PBEsol gives ordered Mg0.25Hg0.25Zn0.5S [R3m] a bulk modulus of 67 GPa.